Calculated properties

compound  symmetry  method  largest lasting moment of a d shell in the paramagnet [μB]  largest instantaneous moment of a d shell [μB]
RhLiSe$_{2}$  No. 166  PBEsol+DMFT  0.000  1.162